First-principles data

SnGe5C2 (No. 25) by vdW-DF3-opt2 => density of states N(E) averaged over approximately EF ± 0.2 eV 0.047 states/eV per atom
Ag8In (No. 139) by PBEsol (remark: doubtful) => density of states N(E) averaged over approximately EF ± 0.2 eV 0.299 states/eV per atom
Ca2Ir2Pb (No. 71) by OFR2 => density of states N(E) averaged over approximately EF ± 0.2 eV 0.500 states/eV per atom
NiPt2Cu3 (Pmmm) by LDA => density of states N(E) averaged over approximately EF ± 0.2 eV 0.883 states/eV per atom, spin polarization near the Fermi level -24.54 %, largest single-site spin moment (m_max) 0.508 μ_B